DFT results

Calculations on the reaction NH3(g) + CH3* → NH2* + CH4(g) (exchange with a surface group; the molecule's H atom bonds to the surface group's C atom, and the rest of the molecule stays on the surface) at a surface Ga atom on otherwise clean GaN(10-10), with one Si atom in the nearest like top site that isn't bonded to the site (a neighbouring N bears H, 1.32 nm² cell) with HSE06-D3(BJ)//r2SCAN+rVV10 (remark: not checked against measurements) yield a precursor-state adsorption energy before reaction (negative = bound) of -1.96 eV, an energy of the separated products relative to the separated reactants of -0.98 eV, a product-complex energy relative to the separated reactants (products adsorbed, not yet desorbed) of -1.31 eV and a desorption energy of the gas-phase product of 0.33 eV.
With r2SCAN+rVV10, we obtain for the reaction AsH* → As* + H* (decomposition of an adsorbed fragment; the group's H moves to a surface Si atom that is two bonds from its site) bridging the two atoms of one dimer (Si and Si) on clean Si(001)-(2×1) apart from the reaction site (A = 2.36 nm² per surface cell) (remark: this method missed its lab check on barriers; a spin crossing wasn't calculated; the path was followed in a higher electronic state) an activation barrier of 0.64 eV.
With rev-vdW-DF2, we obtain for the reaction Ni(acac)2* → Ni(CH3C(O)CC(CH3)O)(acac)* + H* on Al/Ni-terminated NiAl(110) precovered with 11.0 H per nm² (1.64 nm² cell, acac: acetylacetonate) (remark: this method missed its lab check on clean surfaces' barriers) an Ea from the adsorbed reactant of 2.28 eV, a saddle-point energy with respect to the gaseous reactant of 0.57 eV and a ΔETS relative to the clean surface (gas-phase reference for both) of 0.55 eV.
Calculations on one impact of a neutral 25 eV Xe atom on monoclinic HfO2(-111) after fluorination to a coverage of 18.3 F/nm² (θi = 0°, b = 1.14 Å from F at +1.0 Å and 1.30 Å from Hf at −0.5 Å relative to the top, T_slab = 0 K) with r2SCAN molecular dynamics (remark: not checked against measurements; one trajectory, not a mean) yield a number of ruptured slab bonds left unhealed between the remaining atoms after relaxation of 0.00.